Calculated properties

* V4AlC3 MAX phase: r2SCAN magnetization M 0.00 μB per atom
* Ba2SnTe4 (Fd-3m): r2SCAN magnetization M 0.00 μB per atom
* Ca4Mn3O7 (C2/m): r²SCAN+U magnetization M 0.00 μB per atom
* Na2BiAsO6 (R-3): r2SCAN magnetization M 0.00 μB per atom
* PbIr2Se3 (P21): r²SCAN+rVV10 magnetization M 0.00 μB per atom
* Zn3V4(PO4)6 (P-1): r²SCAN+U magnetization M 0.00 μB per atom
* As2SeS (Pc): r²SCAN+rVV10 magnetization M 0.00 μB per atom
* LaPtAl (P21/m): r2SCAN magnetization M 0.00 μB per atom
* CsZn2(BO3)F2 (R32): HSE06 magnetization M 0.00 μB per atom
* Tl2NpF6 (Cmcm): r2SCAN magnetization M 0.00 μB per atom
* Cs4Zr3Br12 (R-3m): r²SCAN+rVV10 magnetization M 0.00 μB per atom
* MnSc2O2I4 (P-4m2): r²SCAN+rVV10 magnetization M 0.00 μB per atom
* Cu3Mn4ZrO12 (Im-3): r2SCAN magnetization M 0.55 μB per atom
* Ta2RhIrSn2 (I-42d): r2SCAN magnetization M 0.00 μB per atom
* Sr3Sm2Zr4F28 (P21/c): PBE0 (remark: 4f moments left out) magnetization M 0.00 μB per atom
* CsSbBr6 (C2/c): r2SCAN magnetization M 0.00 μB per atom